Computed values

According to DFT (PBEsol), CuLuO2 in R-3m has a G_H of 37.00 GPa, an isotropic Young's modulus in the Voigt–Reuss–Hill (VRH) scheme of 101.6 GPa, a single-crystal elastic constant C11 of 195.3 GPa, a single-crystal elastic constant C12 of 67.24 GPa and a single-crystal elastic constant C13 of 102.3 GPa.
At the DFT (PBEsol) level, VLiTe2 in P63/mmc (on the lattice of LiNbTe2) shows a G_H of 29.67 GPa, an isotropic Young's modulus in the Voigt–Reuss–Hill (VRH) scheme of 72.19 GPa, a single-crystal elastic constant C11 of 93.66 GPa, a single-crystal elastic constant C12 of 24.02 GPa and a single-crystal elastic constant C13 of 21.92 GPa.
According to PET-OMat-S (machine-learned potential), Ag2V3 in I4/mmm (on the lattice of Ti3Ag2) has a G_H of 24.88 GPa, an isotropic Young's modulus in the Voigt–Reuss–Hill (VRH) scheme of 66.20 GPa, a single-crystal elastic constant C11 of 112.3 GPa, a single-crystal elastic constant C12 of 33.57 GPa, a single-crystal elastic constant C13 of 57.14 GPa and a single-crystal elastic constant C33 of 70.71 GPa.
At the SevenNet-0 (machine-learned potential) level, PtCo4Rh3 in Pmm2 shows a G_H of 58.50 GPa, an isotropic Young's modulus in the Voigt–Reuss–Hill (VRH) scheme of 161.0 GPa, a VRH Poisson's ratio of 0.376, a longitudinal wave speed c_L in a polycrystal of 4.973 km/s, a polycrystalline transverse sound velocity of 2.217 km/s and a Debye characteristic temperature from elastic data of 317.6 K.
At the DFT (r2SCAN) level, KB2AsO6 in R-3 shows a G_H of 48.66 GPa, an isotropic Young's modulus in the Voigt–Reuss–Hill (VRH) scheme of 120.7 GPa, a single-crystal elastic constant C11 of 255.3 GPa, a single-crystal elastic constant C12 of 38.36 GPa and a single-crystal elastic constant C13 of 40.03 GPa.
At the rVV10 level, C10H8BF2N2 in P-1 shows a G_H of 4.44 GPa, an isotropic Young's modulus in the Voigt–Reuss–Hill (VRH) scheme of 12.15 GPa and a VRH Poisson's ratio of 0.368.
According to EAM (force field), CoFeTaTi in F-43m has a G_H of 44.15 GPa, an isotropic Young's modulus in the Voigt–Reuss–Hill (VRH) scheme of 121.4 GPa, a single-crystal elastic constant C11 of 180.2 GPa, a single-crystal elastic constant C12 of 152.4 GPa, a single-crystal elastic constant C44 of 90.86 GPa and a VRH Poisson's ratio of 0.375.
At the MACE-MPA-0 (machine-learned potential) level, BiNi6Cr in P4/mmm shows a G_H of 67.27 GPa, an isotropic Young's modulus in the Voigt–Reuss–Hill (VRH) scheme of 177.8 GPa, a single-crystal elastic constant C11 of 269.8 GPa, a single-crystal elastic constant C12 of 127.2 GPa, a single-crystal elastic constant C13 of 124.5 GPa and a single-crystal elastic constant C33 of 215.3 GPa.